Calculated properties

Q: What does r2SCAN+rVV10 give for P42/nmc Al:ZrO2 (12.5% Al on the cation sublattice, 3.12% compensating V_O on the O sublattice, dopants filling adjacent (010) cation planes in sequence, indexed in the polar-phase cell) (stress-free, Zr28Al4O62 cell) (remark: not checked against measurements)?
A: The shortest edge of the pseudocubic cell is 5.029 Å, the middle edge of the pseudocubic cell is 5.074 Å and the longest edge of the pseudocubic cell is 5.141 Å.

Q: What does HSE06 (partly with r2SCAN force constants) + T-matrix and Boltzmann transport give for C incorporated on the As sublattice in zinc-blende indium arsenide (charge -1, no free-carrier scattering, 1e20 defects/cm³) (remark: the same calculation in r2SCAN missed its lab check on dopants that give free carriers)?
A: The mean phonon-defect scattering rate from the mass change alone (0.5 THz) is 0.016 ns⁻¹, the mean phonon-defect scattering rate from the mass change alone (1 THz) is 0.31 ns⁻¹, the mean phonon-defect scattering rate from the mass change alone (1.5 THz) is 3.1 ns⁻¹ and the mean phonon-defect scattering rate from the mass change alone (2 THz) is 10 ns⁻¹.

Q: What does optB88-vdW//rev-vdW-DF2 give for the reaction SiClF2* → SiF2* + Cl* on Ni/Si-terminated NiSi(111) (remark: the same calculation in rev-vdW-DF2 missed its lab check)?
A: The activation barrier from the adsorbed reactant is 0.31 eV.

Q: What does r2SCAN meta-GGA give for wurtzite AlN with Y on 4.17% of the cation sites (stress-free, one quasi-random Al46Y2N48 cell)?
A: The longitudinal sound speed along c at open circuit is 10.63 km/s.

Q: What does ωB97M-V//ωB97X-D3(BJ) give for e + MoO2Cl → O + MoOCl+ + 2e (dissociative ionization, gas phase) (remark: not checked against measurements; unsure, as CCSD(T) disagrees)?
A: The thermochemical threshold energy at 0 K is 14.31 eV.

Q: What does r2SCAN meta-GGA give for interstitial C near the interface of SiO2 on the polar faces of 4H-SiC (6.8 Å into the 4H-SiC from interface 1, the Si face, (0001), of 4H-SiC against SiO2, bonded to 1 C + 2 Si at charge +2, bonded to 1 C + 3 Si at charge -2) (remark: one site in one model; a lower state of another sort isn't counted; the same calculation in HSE06 missed its lab check)?
A: The effective correlation energy U (charge +1) is 0.67 eV.

Task: estimate the DFT (PBEsol) result for 1/2⟨110⟩ edge dislocation with an N interstitial in rhodium metal (Rh) (Fm-3m, no. 225) (Burgers vector 1/2⟨110⟩, line along ⟨112⟩, glide plane (111), one defect per 9.3 Å of line).
Answer: distance from N to its nearest atom (in the bulk) 1.99 Å and Löwdin charge of N (in the bulk) -0.58 e

Q: What does ωB97M-V//ωB97X-D3(BJ) give for the gas-phase ion-pair dissociation e⁻ + P(O)H2 → P(O)H⁺ + H⁻ + e⁻ (remark: not checked against measurements)?
A: The thermochemical threshold energy at 0 K is 11.52 eV.

Q: What does transition-state theory on r2SCAN+rVV10 give for the reaction Si-O + H2O → Si-OH + H-O of one molecule with one Si-O bond in Si2N2O glass (at one 1.64 Å bond picked as typical, with the attacked Si bonded to 1 O and 3 N, and the leaving O to 2 Si at an angle of 114° to the bond) (remark: not checked against measurements; a learned potential made the glass; other bonds change too; may be several orders of magnitude too high; the attacked bond doesn't fully break; no tunnelling or back reaction)?
A: The log10 of the rate per bond in s⁻¹ (in equilibrium with the gas at 1 bar, 25 °C) is -29.3.

Q: What does PBE0-D3(BJ)//ωB97X-D3(BJ) give for the gas-phase dissociative ionization e⁻ + ZrCl4(NHMe2) → ZrCl4⁺ + HNMe2 + 2 e⁻ (remark: not checked against measurements)?
A: The thermochemical threshold energy at 0 K is 12.18 eV.

Task: estimate the transition-state theory on ωB97M-V//r2SCAN+rVV10 result for benzoic acid adsorbed on amorphous Al2O3 with 7.2 OH per nm² (1.11 nm² cell, gas at 10 Pa) (remark: not checked against measurements; includes a surface proton's move; one patch of a glass that a learned potential made; the slab has a lower form).
Answer: log10 of the equilibrium fractional coverage by the intact molecule, ignoring reactions (250 °C) -0.2

Task: estimate the r2SCAN+rVV10 result for the reaction O(surface) + 2 HF(g) → 2 F(surface) + H2O(g) on initially clean α-MoO3(010) surface with 0.8 O atoms per nm² each replaced by 2 F (1.29 nm² cell) (remark: not checked against measurements; the slab may be too thin).
Answer: mean reaction energy (from zero up to this coverage) 0.00 eV

Task: estimate the rev-vdW-DF2 result for the transition state for diffusion of H into the stepped Mo(321) surface (1.8 H atoms/nm², between its most stable site on the surface and that up to 2.15 Å deep).
Answer: largest displacement of a host atom 0.22 Å and strain energy of the host lattice 0.33 eV

Task: estimate the rev-vdW-DF2 result for the band of the symmetric B-H stretch of BH2 bonded to Si (one mode per cell) at the reacting site after the step BH3(g) → BH2* + H* (at two bonded surface atoms (bare Si and bare Si)) on Si(110) covered with hydrogen except at the reacting site (1.3 nm² cell) (remark: not checked against measurements; the product may have lower forms).
Answer: infrared intensity (per cell, field normal to the surface) 31 km/mol

Q: What does r2SCAN meta-GGA give for carbon atom occupying an interstitial hole at the Σ3 (111)[1-10] symmetric tilt CSL boundary in CsCl-structure NiAl (most stable site, one solute atom per 0.57 nm²)?
A: The shortest C-Ni distance from the solute is 1.84 Å, the shortest C-Al distance from the solute is 2.05 Å, the Bader charge of the C solute is -2.29 e and the Voronoi volume of the C solute is 8.4 Å³.

Q: What does PBEsol on rescaled r2SCAN geometries give for O trapped at a vacancy of Al in Ru2Al3 (I4/mmm) (the lowest of the inequivalent Al sites, O next to 4 Al and 1 Ru, one Ru atom moved from its own site to a site of Al, including the vacancy's formation, O taken from O2 gas, removed Al referred to the pure element) (remark: not checked against measurements)?
A: The solution energy (without zero-point energy) is 0.70 eV and the solution energy (with zero-point energy from r2SCAN) is 0.72 eV.